DFT results

tetragonal Ni3 Pt1 Si4 U2 (P4̄m2) was studied in r2SCAN, where its magnitude of the U spin magnetic moment with spin-orbit coupling equals 2.01 μ_B and its net spin moment with SOC equals 0.00 μB per formula unit.
Within r2SCAN, trigonal Ca1 Np1 O6 Pt1 (P3̄1c) is found to have a magnitude of the Np spin magnetic moment with spin-orbit coupling of 0.97 μ_B and a net spin moment with SOC of 0.94 μB per formula unit.
tetragonal Al1 Ni1 Pd1 Pt1 (I4̄m2) was studied in r2SCAN, where its magnitude of the Ni spin magnetic moment with spin-orbit coupling equals 0.56 μ_B and its net spin moment with SOC equals 0.55 μB per formula unit.
Within r2SCAN+U, monoclinic Co2 O9 Sr3 Ta1 (C2) is found to have a magnitude of the Co spin magnetic moment with spin-orbit coupling of 2.63 μ_B.